When the reaction Hf(NMe2)4 → Hf(NMe2)3* + NMe2* (Hf(NMe2)4 = tetrakis(dimethylamido)hafnium) at a full inhibitor layer of butanethiol (bound by BuSH → C4H9S* + ½ H2; 5.9 per nm²), less one molecule per cell, on bare Mo(110) (1.54 nm² cell, gas at 10 Pa) is calculated with transition-state theory on r2SCAN+rVV10 (remark: not checked against measurements; a surface atom is drawn up, over an unknown barrier; from a constrained structure, not a true saddle; the final products' energy is unknown; with estimated vibrations), the base-10 logarithm of the per-site net rate in s⁻¹ at 150 °C, assuming no competing reactions is -73.9, the base-10 logarithm of the per-site net rate in s⁻¹ at 250 °C, assuming no competing reactions is -61.0 and the base-10 logarithm of the per-site net rate in s⁻¹ at 350 °C, assuming no competing reactions is -52.2.
When the reaction O-H* + HfCp(NMe2)3 → O-Hf(C5H5)(NMe2)2* + HNMe2 (HfCp(NMe2)3 = (cyclopentadienyl)tris(dimethylamido)hafnium) at a full inhibitor layer of (dimethylamino)trimethylsilane (bound by SiMe3(NMe2) + H* → SiC3H9* + C2H7N; 2.8 per nm²), less one molecule per cell, on a-SiO₂ with a surface OH coverage of 4.1 per nm² (cell footprint 1.45 nm², gas pressure set to 10 Pa) is calculated with transition-state theory on r2SCAN+rVV10 (remark: not checked against measurements; one patch of a glass that a learned potential made; the slab has a lower form; with estimated vibrations), the base-10 logarithm of the per-site net rate in s⁻¹ at 150 °C, assuming no competing reactions is 2.6, the base-10 logarithm of the per-site net rate in s⁻¹ at 250 °C, assuming no competing reactions is 1.4 and the base-10 logarithm of the per-site net rate in s⁻¹ at 350 °C, assuming no competing reactions is 0.6.
We ran transition-state theory on optB88-vdW//r2SCAN+rVV10 on the reaction OH* + BuPO3H2 → O2P(OH)Bu* + H2O (BuPO3H2 = butylphosphonic acid) on a-Al₂O₃ with a surface OH coverage of 7.2 per nm² (cell footprint 1.11 nm², gas pressure set to 10 Pa) (remark: r2SCAN+rVV10 missed its lab check on sticking probabilities; no saddle was found; one patch of a glass that a learned potential made; other bonds change too; the path is probably at a poor site; the slab has a lower form; with estimated vibrations) and found that its base-10 logarithm of the per-site net rate in s⁻¹ at 150 °C, assuming no competing reactions is -7.1, its base-10 logarithm of the per-site net rate in s⁻¹ at 250 °C, assuming no competing reactions is -2.5, its base-10 logarithm of the per-site net rate in s⁻¹ at 350 °C, assuming no competing reactions is 0.7 and its base-10 logarithm of the per-site net rate in s⁻¹ at 450 °C, assuming no competing reactions is 2.7.
When the reaction HfCp(NMe2)3 → Hf(C5H5)(NMe2)2* + NMe2* (HfCp(NMe2)3 = (cyclopentadienyl)tris(dimethylamido)hafnium) at a full inhibitor layer of methanethiol (bound by MeSH → CH3S* + ½ H2; 6.3 per nm²), less one molecule per cell, on bare Ru(0001) (1.57 nm² cell, gas at 10 Pa) is calculated with transition-state theory on optB88-vdW//r2SCAN+rVV10 (remark: not checked against measurements; the inhibitors move aside, over an unknown barrier; the product can fall back, so it assumes a further step that takes 1 s; with estimated vibrations), the base-10 logarithm of the per-site net rate in s⁻¹ at 150 °C, assuming no competing reactions is -36.3, the base-10 logarithm of the per-site net rate in s⁻¹ at 250 °C, assuming no competing reactions is -33.3 and the base-10 logarithm of the per-site net rate in s⁻¹ at 350 °C, assuming no competing reactions is -31.2.
When the reaction Ru(C6H6)(chd) → C12H13Ru* + H* (by C-H scission, and then H2O leaves to the gas, taking the surface's OH with it; Ru(C6H6)(chd) = (benzene)(1,3-cyclohexadiene)ruthenium) on Cu₂O(100) with 5.6 bridging OH/nm² (model of native copper oxide) (cell footprint 1.43 nm², gas pressure set to 10 Pa) is calculated with transition-state theory on r2SCAN+rVV10 (remark: this method missed its lab check on sticking probabilities; a lower path may exist; an upper limit), the base-10 logarithm of the per-site net rate in s⁻¹ at 150 °C, assuming no competing reactions is -6.7, the base-10 logarithm of the per-site net rate in s⁻¹ at 250 °C, assuming no competing reactions is -5.5, the base-10 logarithm of the per-site net rate in s⁻¹ at 350 °C, assuming no competing reactions is -4.7 and the base-10 logarithm of the per-site net rate in s⁻¹ at 450 °C, assuming no competing reactions is -4.0.
When the reaction O-H* + HfCp(OMe)3 → O-Hf(C5H5)(OMe)2* + MeOH (HfCp(OMe)3 = (cyclopentadienyl)trimethoxohafnium) at a full inhibitor layer of bis(dimethylamino)dimethylsilane (bound by SiMe2(NMe2)2 + H* → SiC4H12N* + C2H7N; 1.7 per nm²) on a-HfO₂ with a surface OH coverage of 6.7 per nm² (cell footprint 1.19 nm², gas pressure set to 10 Pa) is calculated with transition-state theory on optB88-vdW//r2SCAN+rVV10 (remark: not checked against measurements; from a constrained structure, not a true saddle; includes a rearrangement of the surface; one patch of a glass that a learned potential made; the top may be a constrained point on the way into the layer; with estimated vibrations), the base-10 logarithm of the per-site net rate in s⁻¹ at 150 °C, assuming no competing reactions is -6.0, the base-10 logarithm of the per-site net rate in s⁻¹ at 250 °C, assuming no competing reactions is -6.4 and the base-10 logarithm of the per-site net rate in s⁻¹ at 350 °C, assuming no competing reactions is -6.6.
We ran transition-state theory on optB88-vdW//r2SCAN+rVV10 on the reaction Hf(NMe2)4 → C8H23HfN4* + H* (by C-H scission; Hf(NMe2)4 = tetrakis(dimethylamido)hafnium) at a full inhibitor layer of acetylacetone (enol) (bound by Hacac → C5H7O2* + ½ H2; 2.7 per nm²), less one molecule per cell, on clean (0001) surface of cobalt (cell footprint 1.47 nm², gas pressure set to 10 Pa) (remark: not checked against measurements; assumes that the H is carried off; with estimated vibrations) and found that its base-10 logarithm of the per-site net rate in s⁻¹ at 150 °C, assuming no competing reactions is -0.7, its base-10 logarithm of the per-site net rate in s⁻¹ at 250 °C, assuming no competing reactions is -1.6 and its base-10 logarithm of the per-site net rate in s⁻¹ at 350 °C, assuming no competing reactions is -2.2.
When the reaction RuCpEt(CO)2 → Ru(C5H5)(CO)2* + Et* (RuCpEt(CO)2 = dicarbonyl(cyclopentadienyl)(ethyl)ruthenium) on clean (110) surface of tungsten (cell footprint 1.13 nm², gas pressure set to 10 Pa) is calculated with transition-state theory on rev-vdW-DF2//r2SCAN+rVV10 (remark: this method missed its lab check on sticking probabilities; with estimated vibrations), the base-10 logarithm of the per-site net rate in s⁻¹ at 150 °C, assuming no competing reactions is 4.2, the base-10 logarithm of the per-site net rate in s⁻¹ at 250 °C, assuming no competing reactions is 4.2, the base-10 logarithm of the per-site net rate in s⁻¹ at 350 °C, assuming no competing reactions is 4.1 and the base-10 logarithm of the per-site net rate in s⁻¹ at 450 °C, assuming no competing reactions is 4.1.